Computed values

Task: estimate the DFT (r2SCAN) result for Sr$_{6}$TaO$_{8}$ (space group No. 225).
Answer: calculated band gap 0.13 eV

Experiment gives Cu2O (phase not stated) a band gap of 2.0 eV (direct, p-type, approximate value).
Q: What does GW (G0W0@r2SCAN) give for Cu$_{2}$O (space group No. 63)?
A: The calculated band gap is 1.67 eV.